First-principles data

| Crystal | System | Method | Remark | Strain-induced shift in formation energy for the lowest-energy defect orientation, uniaxial stress along [110], +1% strain, q = 0 [meV] |
|---|---|---|---|---|
| β-SiC | Zn-on-Si substitution (Zn<sub>Si</sub>), ground-state structure at each charge state q | DFT-HSE06 | it may have changed its form; not checked against measurements | -112 |